gaseous Se(NH2)(NHtBu), name: amido(tert-butylamido)selenium / binary-encounter-Bethe (BEB) theory on Hartree-Fock orbitals with an ωB97M-V threshold (remark: not checked against measurements) / electron-impact TICS at 10 eV 0.410 Å² / electron-impact TICS at 12 eV 1.17 Å² / electron-impact TICS at 15 eV 2.85 Å² / electron-impact TICS at 20 eV 6.89 Å² / electron-impact TICS at 30 eV 12.9 Å² / electron-impact TICS at 50 eV 18.0 Å²
gaseous As(iPr)Cl2, name: dichloro(isopropyl)arsine / binary-encounter-Bethe (BEB) theory on G0W0 levels//ωB97X-D3(BJ) (remark: not checked against measurements) / electron-impact TICS at 10 eV 0.0510 Å² / electron-impact TICS at 12 eV 0.556 Å² / electron-impact TICS at 15 eV 2.87 Å² / electron-impact TICS at 20 eV 7.56 Å² / electron-impact TICS at 30 eV 14.0 Å² / electron-impact TICS at 50 eV 18.9 Å²
gaseous AsHMe, name: hydrido(methyl)arsenic / binary-encounter-Bethe (BEB) theory on G0W0 levels//ωB97X-D3(BJ) (remark: not checked against measurements) / electron-impact TICS at 10 eV 0.190 Å² / electron-impact TICS at 12 eV 0.753 Å² / electron-impact TICS at 15 eV 1.88 Å² / electron-impact TICS at 20 eV 3.83 Å² / electron-impact TICS at 30 eV 6.33 Å² / electron-impact TICS at 50 eV 7.90 Å²
gaseous MoClBr2, name: dibromochloromolybdenum / binary-encounter-Bethe (BEB) theory on G0W0 levels//ωB97X-D3(BJ) (remark: not checked against measurements) / electron-impact TICS at 10 eV 0.129 Å² / electron-impact TICS at 12 eV 0.776 Å² / electron-impact TICS at 15 eV 3.62 Å² / electron-impact TICS at 20 eV 8.00 Å² / electron-impact TICS at 30 eV 13.1 Å² / electron-impact TICS at 50 eV 16.6 Å²
gaseous P(O)H2, name: dihydridooxophosphorus / binary-encounter-Bethe (BEB) theory on G0W0 levels//ωB97X-D3(BJ) (remark: not checked against measurements) / electron-impact TICS at 10 eV 0.00628 Å² / electron-impact TICS at 12 eV 0.157 Å² / electron-impact TICS at 15 eV 0.681 Å² / electron-impact TICS at 20 eV 1.90 Å² / electron-impact TICS at 30 eV 3.74 Å² / electron-impact TICS at 50 eV 5.29 Å²
gaseous OsCl3, name: osmium trichloride / binary-encounter-Bethe (BEB) theory on G0W0 levels//ωB97X-D3(BJ) (remark: not checked against measurements) / electron-impact TICS at 10 eV 0.0831 Å² / electron-impact TICS at 12 eV 0.611 Å² / electron-impact TICS at 15 eV 2.60 Å² / electron-impact TICS at 20 eV 6.60 Å² / electron-impact TICS at 30 eV 11.6 Å² / electron-impact TICS at 50 eV 15.4 Å²
gaseous SeMe(tBu), name: (tert-butyl)(methyl)selenium / binary-encounter-Bethe (BEB) theory on Hartree-Fock orbitals with an ωB97M-V threshold (remark: not checked against measurements) / electron-impact TICS at 10 eV 0.631 Å² / electron-impact TICS at 12 eV 1.39 Å² / electron-impact TICS at 15 eV 3.07 Å² / electron-impact TICS at 20 eV 7.02 Å² / electron-impact TICS at 30 eV 12.7 Å² / electron-impact TICS at 50 eV 17.2 Å²
gaseous C2Cl4, name: tetrachloroethylene / binary-encounter-Bethe (BEB) theory on G0W0 levels//ωB97X-D3(BJ) (remark: not checked against measurements) / electron-impact TICS at 10 eV 0.0611 Å² / electron-impact TICS at 12 eV 0.412 Å² / electron-impact TICS at 15 eV 2.24 Å² / electron-impact TICS at 20 eV 6.15 Å² / electron-impact TICS at 30 eV 11.6 Å² / electron-impact TICS at 50 eV 16.1 Å²
gaseous MoCl5(SMe2), name: pentachloro(dimethyl sulfide)molybdenum / binary-encounter-Bethe (BEB) theory on G0W0 levels//ωB97X-D3(BJ) (remark: not checked against measurements) / electron-impact TICS at 10 eV 0.0619 Å² / electron-impact TICS at 12 eV 1.27 Å² / electron-impact TICS at 15 eV 5.56 Å² / electron-impact TICS at 20 eV 13.6 Å² / electron-impact TICS at 30 eV 24.1 Å² / electron-impact TICS at 50 eV 32.0 Å²
gaseous CF2I, name: difluoroiodomethyl radical / binary-encounter-Bethe (BEB) theory on G0W0 levels//ωB97X-D3(BJ) (remark: not checked against measurements) / electron-impact TICS at 10 eV 0.0336 Å² / electron-impact TICS at 12 eV 0.512 Å² / electron-impact TICS at 15 eV 1.57 Å² / electron-impact TICS at 20 eV 3.27 Å² / electron-impact TICS at 30 eV 5.92 Å² / electron-impact TICS at 50 eV 8.15 Å²
gaseous Si(NMe2)3(OMe), name: tris(dimethylamino)(methoxy)silane / binary-encounter-Bethe (BEB) theory on G0W0 levels//ωB97X-D3(BJ) (remark: not checked against measurements) / electron-impact TICS at 10 eV 0.734 Å² / electron-impact TICS at 12 eV 1.85 Å² / electron-impact TICS at 15 eV 4.76 Å² / electron-impact TICS at 20 eV 12.1 Å² / electron-impact TICS at 30 eV 23.0 Å² / electron-impact TICS at 50 eV 32.0 Å²
gaseous SiMe(OSiH3), name: methyl(siloxo)silicon / binary-encounter-Bethe (BEB) theory on G0W0 levels//ωB97X-D3(BJ) (remark: not checked against measurements) / electron-impact TICS at 10 eV 0.317 Å² / electron-impact TICS at 12 eV 0.765 Å² / electron-impact TICS at 15 eV 2.14 Å² / electron-impact TICS at 20 eV 5.12 Å² / electron-impact TICS at 30 eV 9.15 Å² / electron-impact TICS at 50 eV 12.1 Å²